Calculated properties

crystal  symmetry  system  functional  volume per atom [Å³/atom]
Cd4HgSe5  P3m1  P3m1 order with 10% unlike pairs  DFT-PBEsol  28.4
ordered In$_{2}$S$_{1.5}$Te$_{1.5}$  Immm  at 2 GPa  PET-OMat-S (machine-learned potential)  25.5
PbSrTi$_{2}$O$_{6}$  P4mm  -  MACE-MPA-0 (machine-learned potential)  12.6
Al$_{2}$B$_{3}$N$_{5}$  C2  (001) biaxial strain, ε = -1.5%  PET-OMAD-S (machine-learned potential)  7.4